First-principles data

formula  symmetry  system  theory  remark  work function [eV]
Ti4C2O  C2/m  (001) surface, 13.9 Å film  optB88-vdW  -  4.23
TaH2  Fm-3m  (111) surface, 10.4 Å film  TM  -  4.09
FePt4  I4/m  (100) surface, 6.1 Å film  HSE12s  -  4.98
hexagonal NiFeGe(10-10) slab  -  10.4 Å film  r2SCAN meta-GGA  not the ground state  4.95